Simulation summary

bare NiAl(110), surface Ni atom (bonded to 6 Al and 4 Ni, and to C of the adsorbate; level with the adsorbate-free surface's top heavy atom) beside intact adsorbed hexafluoroacetylacetone (enol), coverage 1.08 per nm² by r2SCAN ΔSCF on r2SCAN+rVV10 geometries (remark: its lab check passed, but had no case like this) -> Ni 2p3/2 core-level binding energy (CLBE, Fermi-level reference, aligned to one measured peak) 852.94 eV, EB(Ni 2p3/2) − EB(substrate Ni 2p3/2) 0.07 eV, Ni 2p3/2 initial-state shift vs. the substrate line 0.16 eV, final-state contribution to the Ni 2p3/2 core-level shift relative to the substrate peak -0.09 eV
bare NiSi(010), in the setting Pnma, whose b is the shortest axis, surface Ni atom (bonded to 4 Si, and to Cl of the adsorbate; 0.1 Å above the adsorbate-free surface's top heavy atom) beside reacted AlMeCl2 (split into AlCl2 (on Ni and Si) and CH3 (on Si)), coverage 0.89 per nm² by RPBE ΔSCF on r2SCAN+rVV10 geometries (remark: its lab check passed, but had no case like this; the thin slab distorts; the surface is metastable, as it has a lower form; its calibration, in a metal, may not carry over; other products may be lower) -> Ni 2p3/2 core-level binding energy (CLBE, Fermi-level reference, aligned to one measured peak) 852.73 eV